When orthorhombic Hf3NiC (Cmcm) is calculated with r2SCAN, the DOS at the Fermi level is 0.62 per eV per atom.
When monoclinic Ca2CuF8 (C2/m) is calculated with r2SCAN, the B/G is 3.49, the v_l is 5.37 km s⁻¹, the shear-wave speed c_s is 2.45 km s⁻¹, the average speed of sound is 2.76 km s⁻¹, the Debye temperature (Θ_D) is 351 K and the κ_ph,min is 1.0 W/(m K).
When orthorhombic Li4Sr3As2P2 (Immm) is calculated with r2SCAN, the formation energy is -1.12 eV per atom.
We ran r2SCAN on Cr3Mn3B4 (Amm2) and found that its G-modulus is 196 GPa, its elastic modulus (E) is 458 GPa, its lateral contraction ratio ν is 0.17, its mass density is 6.74 g/cm³, its modulus of hydrostatic compression is 231 GPa and its A^U is 0.16.